Computed values

[r2SCAN+rVV10] amorphous La55Si45 oxide (remark: a learned potential made the glass): density = 4.844 g/cm³, Young's modulus = 69.2 GPa, mean coordination of the cations = 5.88, mean bond length = 2.251 Å, formation energy = -3.46 eV/atom
[r2SCAN] a-Hf₀.₅₄Y₀.₂₄Al₀.₁₁Ti₀.₁₁O₁.₈₂₅ (remark: a learned potential made the glass): static dielectric constant = 18.6
[r2SCAN with HSE06's shift] amorphous Ta53Al38Ti9 oxide (remark: a learned potential made the glass): calculated Tauc gap = 4.57 eV, refractive index at 633 nm = 1.998
[r2SCAN with HSE06's shift] amorphous Zr55Si37La8 oxynitride with 21% N (remark: a learned potential made the glass): calculated Tauc gap = 3.98 eV, refractive index at 633 nm = 2.084
[r2SCAN] a-AlMgZrSiOxNy (Al:Mg:Zr:Si = 50:25:16:9, O:N = 85:15) (remark: a learned potential made the glass): static dielectric constant = 11.2
[r2SCAN] a-SiCaOxNy (Si:Ca = 58:42, O:N = 82:18) (remark: a learned potential made the glass): static dielectric constant = 8.74
[r2SCAN with HSE06's shift] a-Zn₀.₇₄In₀.₂₆O₁.₁₃ (remark: a learned potential made the glass): refractive index at 633 nm = 2.146
[r2SCAN+rVV10] a-P₁₅S₂₂Sb₃₇Se₂₆ (remark: a learned potential made the glass): density = 4.574 g/cm³, Young's modulus = 21.7 GPa, mean coordination = 2.63, mean bond length = 2.537 Å, formation energy = -0.115 eV/atom